DFT results

Calculations on W replacing Si at the (112)[11̄0] STGB in C11b WSi₂ (substituting on the most open Si site, one antisite atom per 0.82 nm²) with r2SCAN (remark: not checked against measurements) yield an E_seg relative to a substitutional site in bulk WSi₂ (negative if bound) of -1.24 eV.